Nb3Zn3C [Fd-3m] | r2SCAN meta-GGA | shear modulus of elasticity 115 GPa | E 284 GPa
Mg6Cu2In [Immm] | r2SCAN meta-GGA | shear modulus of elasticity 24 GPa | E 61 GPa
γ-LiAlO2 | r²SCAN+rVV10 | shear modulus of elasticity 54 GPa | E 137 GPa
CaFeF5 [P21/c] | r²SCAN+U | shear modulus of elasticity 29 GPa | E 74 GPa